First-principles data

A (0001)-oriented surface of Mg2ScPd2 [P-3m1, No. 164] (d_slab = 11.0 Å) was studied in DFT (PBEsol) (remark: doubtful), where its density of states within about 0.2 eV of the Fermi level equals 0.573 states/eV per atom.

La6HfSc2 [Immm, No. 71] was studied in hybrid DFT (HSE06), where its theoretical band gap equals 0.00 eV.